First-principles data

With HSE06 hybrid DFT, we obtain for a W6V7(10-11) slab (R-3m) (12.6 Å film) a DOS within ~0.2 eV of EF of 0.583 states/eV per atom. Calculations on an Au dopant on a Sn site in Sn2RbCl5 (Fmmm) (1 in 8) with DFT (PBEsol) (remark: doubtful) yield a total spin magnetic moment of the cell of 0.248 μB and a max. atomic spin moment ms of 0.047 μB. With DFT-LDA, we obtain for a L12 Ru3Nb(311) slab (5.8 Å film) (remark: doubtful: it includes the strain energy of another functional's geometry) an E_surf of 3.48 J m-2. With HSE03, we obtain for a TiScN(100) slab (Pnma) (10.6 Å film) (remark: doubtful: the cells may differ in a second way, such as a distortion that only some of them made, so their differences needn't come from the stated change) a DOS within ~0.2 eV of EF of 0.497 states/eV per atom. Calculations on a Sr dopant on a Ba site (site 3 of 3) in Nb2Ba4O9 (P63/m) (1 in 8) with HSE06 hybrid DFT yield a lattice constant a of 6.045 Å, a c lattice constant of 16.53 Å, a mean distance between the dopant and its 6 nearest neighbours of 2.540 Å and a relative change in volume per atom of -1.046 %. Calculations on NbMo2ReS8 (Pmm2) with MS-PBEl yield a DOS within ~0.4 eV of EF of 0.369 states/eV per atom. Calculations on a MgCa4(001) slab (P-421c) (7.7 Å film) with WC yield a DOS within ~0.2 eV of EF of 1.152 states/eV per atom. Calculations on a Mo dopant on a Zn site in zinc silicate-II (1 in 16) with r²SCAN+rVV10 yield a total spin magnetic moment of the cell of 4 μB and a max. atomic spin moment ms of 2.343 μB. With r²SCAN+rVV10, we obtain for a neutral missing F atom (site 3 of 6) in Bi2BaF12 (P-1) (30-atom cell, from the pure elements) an energy of formation of 2.27 eV. With HSE06 hybrid DFT, we obtain for a SnFeRuZr(110) slab (F-43m) (6.7 Å film) a calculated bandgap energy of 0.00 eV. Calculations on a RuV2(10-11) slab (P-3m1) (10.7 Å film) with r²SCAN+D3(BJ) yield a DOS within ~0.2 eV of EF of 0.857 states/eV per atom. Calculations on a pyrite-type GeN2(001) slab (11.7 Å film) with HISS yield a calculated minimum direct energy gap of 3.436 eV. Calculations on Al2Ga5P7 (Cm) with HSE06 hybrid DFT yield a calculated widest DOS gap near the Fermi level EF of 2.270 eV and a calculated occupied-unoccupied gap of 2.270 eV. Calculations on a NbNa3Se4(001) slab (I-43m) (7.4 Å film) with r2SCAN meta-GGA yield an E_surf of 0.21 J m-2. Calculations on a Sb dopant on a Te site (site 5 of 5) in Zn3Be3SeTe5 (P3m1) (1 in 15) with HSE06 hybrid DFT yield a calculated widest DOS gap near the Fermi level EF of 1.403 eV and a calculated occupied-unoccupied gap of 0.000 eV. Calculations on a neutral Al-on-Ga antisite defect (site 4 of 4) in Al2Ga2AsSb3 (Cm) (48-atom cell, from the pure elements) with HSE06 hybrid DFT (remark: doubtful: it includes the strain energy of another functional's geometry) yield an energy of formation of -0.07 eV. With HSE06 hybrid DFT, we obtain for ZrMgN2 (I41/amd) a volume of 11.3 Å³/atom. Calculations on a Bi dopant on a Sn site (next to 6 Pd and 3 Pt) in SnPtPd (P-62m) (1 in 9) with HSE06 hybrid DFT yield a DOS within ~0.4 eV of EF of 0.192 states/eV per atom. Calculations on a Ni3Sc2Y(110) slab (P4/mmm) (9.0 Å film) with HSE12s yield a DOS within ~0.2 eV of EF of 0.478 states/eV per atom. With r2SCAN meta-GGA, we obtain for CuRbO2 (C2/c) a heat of formation of -1.14 eV/atom. With HSE06 hybrid DFT, we obtain for an IrKSe2(11-20) slab (R-3m) (7.7 Å film) an ionization energy of 4.04 eV. With DFT (PBEsol), we obtain for Ag2W5 (C2/m) (remark: without LO-TO splitting) an ω_max(Γ) of 205 cm-1. Calculations on the (001) surface of HfTi2VO8 (Immm) (9.9 Å film) with r2SCAN meta-GGA yield a max. atomic spin moment ms of 0.835 μB. Calculations on a Re dopant on a Fe site in L12 FeNi3 (1 in 8) with DFT-LDA yield a DOS within ~0.4 eV of EF of 1.087 states/eV per atom, a spin polarisation near the Fermi level of -48.67 %, a total spin magnetic moment of the cell of 33.36 μB and a max. atomic spin moment ms of 2.906 μB. With r2SCAN meta-GGA, we obtain for a Cu2CeSi2(100) slab (I4/mmm) (8.1 Å film) an E_surf of 1.76 J m-2. Calculations on a (100) slab of Ga2Ru2La2C (about 13 Å thick (on the ordered crystal's own axes)) with DFT (PBEsol) yield a calculated bandgap energy of 0.00 eV. Calculations on an Al4Ni2RhIr(110) slab (P4/mmm) (4.1 Å film) with DFT (PBEsol) yield an E_surf of 2.01 J m-2. Calculations on SnInHf4 (P4/mcc) with r2SCAN meta-GGA yield a heat of formation of -0.22 eV/atom. Calculations on MoCoCaSrO6 (I-4) with r²SCAN+rVV10 yield a net magnetization of 0.30 μ_B/atom. Calculations on a Co3Y2Ge(10-10) slab (P63/mmc) (13.4 Å film) with HSE06 hybrid DFT yield a net magnetization of 0.56 μ_B/atom. With DFT (PBEsol), we obtain for a Te dopant on a Mg site in ilmenite-type magnesium metagermanate (R-3) (1 in 8) a substitutional energy of 8.49 eV. With DFT-LDA, we obtain for the (110) surface of Au6Ag2Ge (Cmmm) (13.8 Å film) a calculated bandgap energy of 0.00 eV.